First-principles data

Q: What does HSE06 give for a nearest-neighbor v_C–P_Si pair in 4H-SiC (quasi-cubic (k) C and Si sites, total magnetic moment 0 μ_B for q = +1 and 1 μ_B for q = 0, metastable configuration for q = +1) (remark: the carrier changes its orbital on the way; from an extrapolated curve; such barriers missed their lab check, and real ones can be far lower)?
A: The electron capture barrier Eb (classical, CCD, initial charge state q = +1) is 0.13 eV.

Task: estimate the DD-r²SCAN result for a nearest-neighbor v_Ga–N_O pair in β-Ga2O3 [C2/m, monoclinic] (with the Ga site 4-coordinated by O (⟨d⟩ = 1.84 Å) and the O site 3-coordinated by Ga (⟨d⟩ = 1.91 Å), net spin moment 1 μ_B at q = +3, 0 μ_B at q = +2, q = +2 metastable) (remark: one charge is never the lowest (negative U); the same atoms are lower as another defect; it has rearranged away from the named sites; the host also self-traps holes; such barriers missed their lab check, and real ones can be far lower).
Answer: classical barrier for hole capture at charge state +2 (configuration-coordinate diagram) 0.06 eV and Marcus-theory energy barrier to hole capture, initial charge +2 0.03 eV